DFT results

HfZrO₄ (HZO) (P4̄m2), V_Hf×, (001) biaxial strain ε = +2.4%, 48-atom cell, relative to the pure elements
functional: LAK
remark: doubtful: it includes the strain energy of another functional's geometry
formation energy: 16.82 eV